Calculated properties

formula; space group; case; theory; remark; result
Mg4AgGa5; P4/mmm; -; r²SCAN-L; doubtful: it includes the strain energy of another functional's geometry; E_form -0.07 eV per atom
C15 LuRh2; -; neutral Lu on the Rh site, 24-atom cell; DFT-r2SCAN; -; "mean radial displacement of the defect's first coordination shell (positive outward) 0.017 Å; largest atomic shift in the host crystal 0.111 Å"
ordered Hf0.5Ti0.5Ge2 (0 1 0) surface; Amm2; 3.7 Å film; vdW-DF2; -; E_vac − E_F 4.61 eV
Ni2Au3CuSn6; P-3m1; -; SOGGA; -; D(E) averaged from about 0.4 eV below to about 0.4 eV above E_F 0.401 states/eV per atom